[r2SCAN+rVV10] 2-atom Zn cluster on bare Ta-terminated θ-TaN(0001), lowest form found, unreacted with the surface (remark: this method missed its lab check; the program warned about an electronic state; the slab's magnetism may be an artefact): cluster binding energy per atom vs. separated adatoms on the surface (positive = bound) = -0.05 eV, energy cost of splitting off one atom as an isolated adatom = -0.10 eV, energy per metal atom referenced to the bulk phase of the metal = -0.53 eV, E_bind per atom, free-atom reference (positive = stable) = 2.22 eV